DFT results

PBEsol run on monoclinic Zn3PI3 (#6) finished: lowest optical phonon frequency at Γ (imaginary shown as negative) = 35.39 cm⁻¹, ⟨ε∞⟩ = 6.152, orientationally averaged refractive index in the long-wavelength limit = 2.480
HSE06 run on orthorhombic NiSi (#62) finished: lowest optical phonon frequency at Γ (imaginary shown as negative) = 158.9 cm⁻¹
PBEsol run on orthorhombic CaIrAg (#74) finished: lowest optical phonon frequency at Γ (imaginary shown as negative) = 76.03 cm⁻¹, electron-phonon coupling constant λ = 0.827, mean free path of electrons at 300 K = 3.884 nm
PET-MAD-S 1.6 (machine-learned potential) run on orthorhombic Ta3Nb5Au2 (#38), at 2 GPa finished: lowest optical phonon frequency at Γ (imaginary shown as negative) = 27.11 cm⁻¹
r²SCAN run on tetragonal RbCl2F (#123), +0.5% uniaxial strain along [100] finished: lowest optical phonon frequency at Γ (imaginary shown as negative) = 57.18 cm⁻¹
PBEsol run on monoclinic InMoO4F (#12), at 6 GPa finished: lowest optical phonon frequency at Γ (imaginary shown as negative) = -47.29 cm⁻¹, ⟨ε∞⟩ = 3.632, orientationally averaged refractive index in the long-wavelength limit = 1.906
HSE06 run on hexagonal Rb2AgAuTe2 (#187), on the lattice of K2AgAuTe2 finished: lowest optical phonon frequency at Γ (imaginary shown as negative) = 37.69 cm⁻¹
PET-MAD-S 1.6 (machine-learned potential) run on cubic TaIrSi (#216) finished: lowest optical phonon frequency at Γ (imaginary shown as negative) = 203.1 cm⁻¹